DFT results

1. CdZnS<sub>2</sub> [P-4m2], -0.8% uniaxial deformation along [001]: GGA-PBEsol V/N 22 Å³ per atom